Computed values

The reaction N-H* + InMe3 → N-InMe2* + CH4 (first ligand exchange) on Si(100)-(2×1), with one NH2 and one H on each dimer, and every NH2 on the same side of the row (1.18 nm² cell) was studied in ωB97M-V//r2SCAN+rVV10 with a CCSD(T) cluster correction (remark: not checked against measurements), where its pre-reaction adsorption energy, negative when bound equals -1.01 eV, its reaction energy ΔE, separated reactants → separated products equals -1.49 eV, its ΔE_rxn from the separated reactants to the adsorbed products, prior to desorption equals -1.67 eV and its energy needed to release the adsorbed product into the gas phase equals 0.18 eV.
The reaction H2S(g) → SH* + H* (dissociative adsorption) at the two atoms of one dimer (bare Ge and bare Ge) on otherwise hydrogen-covered germanium (001)-(2×1) surface (surface supercell of 2.56 nm²) was studied in RPBE//r2SCAN+rVV10 (remark: not checked against measurements), where its pre-reaction adsorption energy, negative when bound equals -0.23 eV and its overall reaction energy, from the separated reactants to the product equals -1.17 eV.
Within HSE06-D3(BJ)//r2SCAN+rVV10 with a ωB97M-V cluster correction, the reaction SiCl4(g) → SiCl3* + Cl* (dissociative adsorption) at the two atoms of one dimer (bare Ge and bare Ge) on otherwise hydrogen-covered silicon (001)-(2×1) surface (surface supercell of 2.36 nm²) (remark: not checked against measurements) is found to have a pre-reaction adsorption energy, negative when bound of -0.56 eV and an overall reaction energy, from the separated reactants to the product of -1.98 eV.
Within RPBE//r2SCAN+rVV10, the reaction O-H* + SiMe3(NMe2) → O-SiMe3* + HNMe2 (first ligand exchange) on hydroxylated wurtzite ZnO(10-10), with 3.0 terminal OH, 3.0 bridging OH and 3.0 H2O per nm² (surface supercell of 1.34 nm²) (remark: not checked against measurements) is found to have a pre-reaction adsorption energy, negative when bound of 0.26 eV, a reaction energy ΔE, separated reactants → separated products of -0.04 eV, an E_rxn at the most stable site found (separated products vs. separated reactants) of -0.40 eV, a ΔE_rxn from the separated reactants to the adsorbed products, prior to desorption of 0.51 eV and an energy needed to release the adsorbed product into the gas phase of -0.55 eV.